Calculated properties

t-zirconium(IV) oxide(1 0 0) slab, 3.6-Å-thick slab / GGA-PBEsol / ionization energy 6.2 eV